Calculations on Pd_{Ga} in zincblende GaAs in No. 216 (charge -1, spin 1, about C3v symmetry) with PBEsol on HSE06 geometries (remark: the ground state is unsure; sensitive to the k-mesh) yield a net spin on all the As atoms of 1.11 electrons, a net spin on all the Ga atoms of 0.33 electrons and a net spin on all the Pd atoms of 0.56 electrons.